{"compound": "the aqueous equilibrium [In(H2O)6]³⁺ + CO3²⁻ ⇌ [In(HCO3)(OH)(H2O)4]⁺ + H2O", "system": "ligand, in any protonation state: carbonate", "method": "PBE0-D3(BJ)/SMD//B3LYP-D4 with no outer waters", "remark": "the same calculation in ωB97M-V/SMD missed its lab check; the method's mean absolute error on like measurements is 8.8 log units", "log10 of the binding constant at 25 °C": 28.1}
{"compound": "[Ni(H2O)6]²⁺ + Br⁻ = [NiBr(H2O)5]⁺ + H2O in aqueous solution", "method": "ωB97M-V/C-PCM//B3LYP-D4 with no outer waters", "remark": "the same calculation in ωB97M-V/SMD missed its lab check", "log10 of the binding constant at 25 °C": 6.1}
{"compound": "ligand exchange [Hg(H2O)6]²⁺ + C2O4²⁻ ⇄ [Hg(C2O4)(H2O)3]⁰ + 3 H2O in aqueous medium", "system": "ligand, in any protonation state: oxalate", "method": "ωB97M-V/SMD//B3LYP-D4 with 12 explicit outer waters plus a DLPNO-CCSD(T) correction found without them", "remark": "the same calculation in ωB97M-V/SMD missed its lab check; the method's mean absolute error on like measurements is 2.3 log units", "log10 of the binding constant at 25 °C": 10.8}
{"compound": "the aqueous equilibrium [Ga(H2O)6]³⁺ + CN⁻ ⇌ [Ga(CN)(H2O)5]²⁺ + H2O", "system": "ligand, in any protonation state: cyanide", "method": "ωB97M-V/SMD//B3LYP-D4 with no outer waters", "remark": "this method missed its lab check; the method's mean absolute error on like measurements is 8.1 log units", "log10 of the binding constant at 25 °C": 13.5, "standard Gibbs energy of reaction at 25 °C [kJ/mol]": -77.3}